| Crystal | Space group | Case | Functional | Remark | Result |
|---|---|---|---|---|---|
| amorphous 1:1:2 indium-gallium-zinc oxide | - | O atom (bonded to 1 Ga and 3 Zn; 2.99 Å from the defect) at an O vacancy holding one H (charge +1; as H on metal; the missing O was bonded to 1 In, 1 Ga and 2 Zn; nearest metals Zn at 2.0 Å, Zn at 2.0 Å, In at 2.2 Å, Ga at 2.5 Å and Zn at 3.4 Å) | r²SCAN | not checked against measurements; a learned potential made the glass; without the cell's charged background, about 0.2 eV higher per unit of positive charge; with the core hole its sign may differ | O 1s binding energy shift in the initial-state approximation, relative to the O mean in the pristine film 0.58 eV; ΔEB(O 1s, initial state) with respect to the same site in the defect-free cell 0.18 eV |
| O at the Σ9 (221)[1-10] symmetric tilt boundary in body-centred cubic Mo | - | interstitial solute, areal density 1.12 nm⁻² | PBEsol + Landauer transport | the same calculation in r2SCAN missed its lab check on pure metals' clean boundaries; may not be converged | additional specific resistance due to the solute 0.002 fΩ m²; resistance-area product 0.849 fΩ m²; ⟨R⟩, average electron reflection probability 51.2 %; ballistic Landauer conductance per unit area 0.6038 ×10¹⁵ S/m² |
| dried amorphous SiO2, with strained, exposed Si and 1.4 free OH per nm² | - | C atom (bonded to H, C and N; one of 2 alike) of intact adsorbed imidazole, coverage 0.69 per nm² | r2SCAN+rVV10 | one small patch, and a learned potential made the glass; the surface is metastable, as it has a lower form | r(C-H) 1.08 Å; d(C–C) 1.36 Å; r(C-N) 1.38 Å; height h above the top non-H atom of the adsorbate-free slab 0.8 Å |
| hydroxylated (0001) slab of hexagonal La2O3 (OH coverage: 10.0 nm⁻²) | - | C atom (in C2H5S; bonded to 2 H, C and S) of reacted EtSH (split into C2H5S (on La) and H (on O)), at a coverage of 0.83/nm² | PBEsol ΔSCF on r2SCAN+rVV10 geometries | its lab check passed, but had no case like this; one of several forms of this termination; the surface is metastable, as it has a lower form; other products may be lower; a little less sure, as it converged slowly | C 1s BE (vs. E_vac of the adsorbate-free surface, one-point calibration to experiment) 289.09 eV |
| 5-layer stack of MoS2 in AbA BcB AbA BcB CbC stacking | - | registry given bottom first, anions in caps | rev-vdW-DF2 | not checked against measurements | VBM relative to the vacuum level above -5.553 eV; CBM energy referenced to the top-surface vacuum level -4.606 eV |
| amorphous 10:1:1 indium-gallium-zinc oxide | - | O atom (neighbours In at 2.01 Å (which has 5 O), Ga at 2.04 Å (5 O), In at 2.12 Å (6 O), In at 2.20 Å (5 O)), pristine, quenched model 3, 1 eV broadening, energies calibrated against the measured ZnO peak | r2SCAN with half a core hole | not checked against measurements; a learned potential made the glass | O K-edge absorption cross section at the 1st of 2 peaks 0.86 Mb; oxygen K-edge photoabsorption cross section at peak 2 of 2 1.06 Mb |
| amorphous In-Ga-Zn oxide (In:Ga:Zn = 4:2:3) | - | In atom (bonded to 5 O; 2.64 Å from the defect) at interstitial H (charge -1; as H on metal; nearest metals In at 1.8 Å, In at 2.0 Å, Ga at 2.1 Å, In at 2.6 Å and In at 3.5 Å) | r²SCAN | not checked against measurements; a learned potential made the glass; usually not the lowest form at this charge; without the cell's charged background, about 0.2 eV higher per unit of positive charge; with the core hole its sign may differ | In 1s binding energy shift in the initial-state approximation, relative to the In mean in the pristine film 0.07 eV; ΔEB(In 1s, initial state) with respect to the same site in the defect-free cell -0.14 eV |
| amorphous-Al2O3/β-Ga2O3(-201) stack | - | O atom (bonded to 2 Al at 1.82 to 1.90 Å and 2 Ga at 2.15 to 2.22 Å; 1.2 Å into the amorphous Al2O3 from the interface) in a stack | HSE06 ΔSCF | atoms' shifts narrowly missed their lab check; one small model of the interface; the glass has partly ordered; includes this model's interface dipole | O 1s photoemission peak shift on the binding-energy scale, measured from the mean position inside the β-Ga2O3 0.30 eV |
| a-InGaZnO4 at a low density of 4.75 g/cm³ | - | O atom (bonded to 2 In and 1 Ga; 2.69 Å from the defect) at an O vacancy holding one H (charge -1; as H on metal; the missing O was bonded to 2 In and 1 Ga; nearest metals Ga at 1.6 Å, In at 2.3 Å, Ga at 3.3 Å, In at 3.6 Å and In at 3.7 Å) | r²SCAN | not checked against measurements; a learned potential made the glass; metals trap two of the electrons, and in HSE06 such forms are almost never as stable as charge +1; without the cell's charged background, about 0.2 eV higher per unit of positive charge; with the core hole its sign may differ | O 1s binding energy shift in the initial-state approximation, relative to the O mean in the pristine film -0.18 eV; ΔEB(O 1s, initial state) with respect to the same site in the defect-free cell -0.25 eV |
| 4H-silicon carbide | - | substitutional rhodium on the silicon site, Si_h site, net magnetic moment 1 μB when the charge is 0 and 2 μB when it is -1 | HSE | such values missed their lab check | E_rel (q = 0, from the q = -1 geometry) 0.31 eV; S (q = 0, from the q = -1 geometry) 4.7; effective phonon energy at charge 0, 0/-1 configuration coordinate 57 meV; E_rel (q = -1, from the q = 0 geometry) 0.32 eV; S (q = -1, from the q = 0 geometry) 4.6; effective phonon energy at charge -1, 0/-1 configuration coordinate 59 meV |
| ordered Hf0.5Zr0.5O2 | Pc, No. 7 | hydrogen interstitial, polar orthorhombic phase, Hf and Zr in alternate (001) planes, charge -1, C1 symmetry, local vibrational mode: the 3rd highest of 3 | r²SCAN | - | harmonic wavenumber ν̃ 1104 cm⁻¹; harmonic wavenumber for a supercell of 96 lattice sites with single-k-point sampling 1108 cm⁻¹; harmonic wavenumber with deuterium substituted for the hydrogen atom of the defect 831 cm⁻¹ |
| gaseous MgMe | - | name: methylmagnesium | ωB97X-D3(BJ) | - | Mg–C distance 2.107 Å |
| free pair of neutral cobalt and bismuth atoms | - | lowest electronic state found, head-on collision, vs. center-of-mass energy | scalar-relativistic LDA | not checked against measurements; lacks spin-orbit coupling, which matters here | minimum approach distance at an energy of 1 eV 1.810 Å; minimum approach distance at an energy of 3 eV 1.737 Å; minimum approach distance at an energy of 10 eV 1.592 Å; minimum approach distance at an energy of 30 eV 1.396 Å; minimum approach distance at an energy of 100 eV 1.140 Å; minimum approach distance at an energy of 300 eV 0.901 Å |
| AlCu | C2/m, No. 12 | (310)-oriented surface, outer planes as cut: Al/Cu/Al/Cu at depths of 0.0/0.3/0.7/0.9 Å, axes: 12.1 × 4.1 × 6.9 Å | r2SCAN+rVV10//rev-vdW-DF2 | not checked against measurements | specific surface energy (at mid-range chemical potentials) 1.9 J/m2 |
| Ti-substituted InGaZnO4 (R3m, 25% of the In sublattice, 3.1×10²¹ cm⁻³) | - | crystalline, Ga and Zn in distinct layers, ordered neutral dopants, lattice constants fixed at pristine r2SCAN values, SOC neglected | LAK on r2SCAN geometries | the same calculation in HSE06 missed its lab check; dopant states pin the Fermi level, so the carrier count is an estimate | calculated ΔEg on doping (host-like band edges) 0.216 eV |
| reaction Al(Me-amd)I2* → AlI2* + Me-amd* on Al-terminated θ-CuAl2(001) | - | Me-amd: N,N'-dimethylacetamidinate | optB88-vdW//rev-vdW-DF2 | this method puts whole depositions too far uphill | reaction energy at infinite separation of the adsorbed species -0.11 eV |